orthorhombic TiBrCl [Pmn2$_{1}$] | r2SCAN+U+rVV10 | average volume per atom: 26 Å³ per atom
tetragonal Mg$_{4}$Ba$_{3}$ [I4/mmm] | r2SCAN | E$_{f}$: 0.0 eV per atom